Simulation summary

We ran r²SCAN+rVV10 on the W/o-Hf₀.₅Zr₀.₅O₂/W stack in short circuit ((001)-oriented Pca2_1 film, (110)-oriented metal) (8 cation planes thick, ordered alloy, bcc W strained to fit the film, abrupt single-domain model, polarization counted from cubic fluorite, with V in place of all the outermost cations and 1/2 O added for each outermost cation at its top interface, polarized toward the top interface, planes counted from the interface that the polarization points away from) (remark: not checked against measurements) and found that its out-of-plane polar cation–anion displacement in cation layer 8 is 0.33 Å.